Simulation summary

vdW-DF2 predicts that MnSb(10-10) (P6_3/mmc, hexagonal) (13.8 Å thick film) (remark: doubtful: it includes the strain energy of another functional's geometry) has a surface energy per unit area of 0.46 J/m2.
PBE+D4 gives LiAgF2(11-20) (P6_3/mmc, hexagonal) (7.3 Å thick film) (remark: doubtful: it includes the strain energy of another functional's geometry) a surface energy per unit area of 0.68 J/m2.
DFT-PBEsol predicts that the (110) surface of zinc-blende AlAs (F-43m) (14.1 Å film) has a surface energy per unit area of 0.82 J/m2.
PET-OMat-S (machine-learned potential) gives the (100) surface of Mo2SiGe (P21) (9.9 Å film) a surface energy per unit area of 1.74 J/m2.